DFT results

## InGaZnO4 (amorphous, low density, 5.24 g/cm³), In atom (bonded to 5 O; 2.99 Å from the defect) at interstitial H (charge -1; as H on metal; nearest metals Zn at 1.7 Å, Zn at 1.8 Å, Zn at 2.9 Å, In at 3.0 Å and Ga at 3.6 Å)
LAK on r2SCAN geometries results
remark: such values missed their lab check, which had only other elements; a learned potential made the glass; usually not the lowest form at this charge; includes a lasting rearrangement of the glass
quadrupole coupling C_Q of ¹¹⁵In: -392 MHz